DFT results

Mg₃Ir₃Zn₂B (P6̄2m)
functional: DFT-r2SCAN
mean atomic volume: 13.6 Å³/atom

K3CdBr5 (I4/mcm)
functional: r²SCAN+rVV10
formation energy from the elements: -1.64 eV atom⁻¹